Crystal  Space group  Theory  Result  lab value
MgB2O4  C2/c  r²SCAN  density ρ 3.33 g/cc; energy above the lowest-energy combination of other phases 34 meV/atom; cohesive energy 6.36 eV/atom  -
cubic pyrochlore cadmium pyroniobate  -  HSE06  calculated band-gap energy 3.55 eV  -
Fe3CoK3O8  P1  HSE06  magnetization M 1.33 Bohr magnetons per atom  -
beryllium oxide  P63/mmc  r²SCAN  density ρ 2.46 g/cc; cohesive energy 6.17 eV/atom  BeO (P63mc): cohesive energy 6.07 eV per atom; BeO (wurtzite, P63mc): density 3.01 g/cm³ (X-ray density)
Sc4Se5  C2/m  r2SCAN+rVV10  atomic volume 22.4 Å³ per atom  -
Sc2BiF3  Amm2  r2SCAN+rVV10  atomic volume 19.4 Å³ per atom  -
AlPd2Mn2(110) surface  I4/mmm  r²SCAN  specific surface energy 1.36 J/m^2  -
boron oxide  Cc  r²SCAN  density ρ 3.22 g/cc; energy above the lowest-energy combination of other phases 88 meV/atom; cohesive energy 6.64 eV/atom  B2O3 (amorphous): density 1.8 g/cm³ (ambient conditions); B2O3 (phase not stated): cohesive energy 3145.7 kJ/mol (298 K, enthalpy of atomisation at 298.15 K)
Ba3ScRhBi4  P-4m2  r²SCAN  density ρ 7.22 g/cc; energy above the lowest-energy combination of other phases 183 meV/atom; cohesive energy 3.56 eV/atom; density of states at the Fermi energy 0.76 per eV per atom  -
InTiF4  Cmc21  r2SCAN+U  calculated band-gap energy 1.81 eV  -
CaLa2IrO6  C2/c  r²SCAN  atomic volume 14.7 Å³ per atom  -
NaCuNi3O8  R-3m  HSE06  max. atomic moment 1.10 μB; μ0M 0.00 T; energy by which FM order is favored over the best competing order -20 meV per magnetic atom  -